Calculated properties

formula	symmetry	system	theory	result
PbTiAlSnO₆	Pm, no. 6	-	DFT-r2SCAN	D_calc 6.614 g cm⁻³; average nearest-neighbor distance ⟨dNN⟩ 1.928 Å; cell length a 5.698 Å; unit cell dimension b 3.693 Å; c-axis lattice parameter 6.056 Å; angle between the a and c axes of the conventional cell 101.9 degrees
K2TlTaSe4	I-42m	-3.6% biaxial strain in the (001) plane	ωB97X	computed lowest direct bandgap 7.302 eV
ordered BeSn₀.₅Ge₀.₅P₂	I-4, no. 82	-1.5% (001) biaxial strain, out-of-plane dimension fixed	DFT-HSE06	computed VBM–CBM gap 1.53 eV
La₂NiGaC	P4/mmm, no. 123	-	PET-OMat-S (machine-learned potential)	elastic tensor component C44 26.33 GPa; Poisson's ratio νH in the Hill approximation 0.356; longitudinal sound velocity vl (polycrystalline) 4.186 km/s; transverse wave speed cT in a polycrystalline solid 1.980 km/s; ΘD (elastic) 238.9 K
K₃Sc₃Se₂STe₃	Cm, no. 8	uniaxial strain ∥ [100]: +1.6%, transverse dimensions constant	HISS	computed VBM–CBM gap 2.01 eV
ordered Cs₁.₅Rb₀.₅PdTe₀.₅Se₁.₅	P1, no. 1	-	DFT-PBEsol	cell volume per atom 32.0 A^3/atom
ordered Hf₂Te₀.₂₅Se₀.₂₅S₀.₅	Imm2, no. 44	-	SG4	electronic DOS in a window of about ±0.4 eV centered on the Fermi energy 0.445 states/eV per atom; alloy formation enthalpy from the P-6m2 parent compounds Hf₄SeS and Hf₄TeS 13.89 meV/atom
GaAl₆P₃As₄	C2/m, no. 12	-	DFT-HSE06	formation enthalpy -0.27 eV atom⁻¹